Computed values

Task: estimate the r2SCAN+SOC result for a CHf$_{5}$N$_{4}$(110) slab (space group I4/mmm) (9.0 Å film).
Answer: DOS within ~0.2 eV of E$_{F}$ 0.242 states/eV per atom

Q: What does WC give for the (10$\bar{1}$0) face of kotulskite (PdTe) (14.4 Å film)?
A: The DOS within ~0.2 eV of E$_{F}$ is 0.492 states/eV per atom.

Q: What does PBEsol+DMFT give for vanadium at the Ta position in trirutile NiO$_{6}$Ta$_{2}$ (1 in 8)?
A: The long-time d-shell moment in the paramagnet (maximum over sites) is 1.852 Bohr magnetons and the max. instantaneous d moment is 1.896 Bohr magnetons.

Task: estimate the LDA result for a (110) film of TiTe4 (about 14 Å thick).
Answer: DOS within ~0.2 eV of E$_{F}$ 0.280 states/eV per atom